| formula | space group | system | theory | remark | result |
|---|---|---|---|---|---|
| tetragonal LaW$_{2}$SiGeC | P4mm, #99 | - | WC | - | density of states within about 0.2 eV of the Fermi energy 0.430 states/eV per atom |
| tetragonal Sr$_{2}$Zn$_{4}$Ga$_{3}$Sn | P-4m2, #115 | pressure: 6 GPa | r2SCAN meta-GGA | - | density of states within about 0.2 eV of the Fermi energy 0.299 states/eV per atom |
| rhombohedral Bi$_{3}$S$_{4}$ | R-3m, #166 | - | HSE06 hybrid DFT | - | density of states within about 0.2 eV of the Fermi energy 0.313 states/eV per atom |
| WGaCl6 | F-43m | - | r2SCAN meta-GGA | - | density of states within about 0.2 eV of the Fermi energy 1.003 states/eV per atom |
| CrV2S6 | C2/m | - | rev-vdW-DF2 | doubtful | density of states within about 0.2 eV of the Fermi energy 0.462 states/eV per atom |
| Fe7Ni2 | P-31m | - | r2SCAN meta-GGA | - | density of states within about 0.2 eV of the Fermi energy 0.584 states/eV per atom; spin polarisation in the vicinity of the Fermi level -55.75 %; elastic constant C$_{11}$ 238.7 GPa; elastic constant C$_{12}$ 121.6 GPa; elastic constant C$_{13}$ 131.8 GPa; elastic constant C$_{33}$ 339.6 GPa |
| tetragonal Y$_{3}$PdZn$_{2}$ | P4/mmm, #123 | +2.4% strain applied along the [001] axis | HSE06 hybrid DFT | - | density of states within about 0.2 eV of the Fermi energy 0.501 states/eV per atom |
| Y2RePt3Si4 | P-4m2 | +4.5% biaxial strain in the (001) plane, other dimensions held | r2SCAN meta-GGA | - | density of states within about 0.2 eV of the Fermi energy 0.359 states/eV per atom; elastic strain energy 75.65 meV per atom; half-trace of the in-plane stress tensor (compression negative) 14.20 GPa |